Calculated properties

Q: What does r²SCAN give for Au in fcc Cu: grain-boundary diffusion, Σ9 (221)[1-10] symmetric tilt (remark: this method missed its lab check)?
A: The migration energy of the substitutional gold–copper vacancy complex along [11-4] is 0.90 eV and the activation energy for migration of the Au interstitial or interstitialcy along [11-4] is 0.88 eV.